First-principles data

tetragonal Yb₂SnGe₂ (P4/mbm, #127); DFT (r2SCAN); theoretical bandgap: 0.00 eV